GaVNbC in No. 187
functional: r2SCAN meta-GGA
total magnetic moment per atom: 0.00 μB per atom

NbCuSe$_2$ in No. 11
functional: r2SCAN meta-GGA
density of electronic states at ε$_F$: 0.30 per eV per atom

Be$_3$AuIr$_2$ in No. 123
functional: r2SCAN meta-GGA
lightness (L*): 72
a*: 7
yellowness (b*): -3
chroma C*: 8

Bi$_2$Ag$_5$F$_{12}$ in No. 12
functional: r2SCAN meta-GGA
calculated direct gap E$_g$^dir: 0.60 eV
calculated fundamental gap including spin–orbit effects: 0.42 eV